Simulation summary

At the HSE06 hybrid DFT level, PtPdCa2H6 (space group Fm-3m, No. 225) shows a theoretical Eg of 0.00 eV.